* Zr₆CN₃ (space group R3, no. 146), point defect Cl(N) (site 3 of 3), on 1 of 12 sublattice sites: SevenNet-0 (machine-learned potential) substitution energy 1.67 eV
* lithium metathiogermanate (space group Cc, no. 9): DFT (PBEsol) (remark: doubtful: it includes the strain energy of another functional's geometry) formation energy -0.92 eV/atom
* omega-phase titanium, (101̄0) face, 12.9 Å slab: DFT (PBE) computed band gap 0.00 eV; vs measured: bulk Ti (hexagonal): band gap 0 eV (a metal, no gap)
* rhodium, (110) slab, ≈13 Å thick, Rh → Ru substitution at the outermost Rh sites: revPBE density of states within about 0.2 eV of the Fermi level 1.474 states/eV per atom
* Sn₆Ge₃PbSi₂ (space group C2, no. 5): DFT (PBEsol) (remark: doubtful: it includes the strain energy of another functional's geometry) energy of mixing from Sn2GeSi and Sn2GePb in the P-4m2 structure 4.646 meV/atom
* Sn2GeSiO8 (space group P2/m): DFT (PBE) volume 10.7 Å³/atom
* layered hexagonal aluminum nitride, (101̄0) face, 5.7 Å slab: PBE+D3 electron affinity 3.24 eV; vs measured: AlN (P63mc): electron affinity 1.9 eV
* GdC2 (space group I4/mmm), (110) surface, 13.0 Å film: DFT (PBEsol) (remark: not the ground state) work function 2.77 eV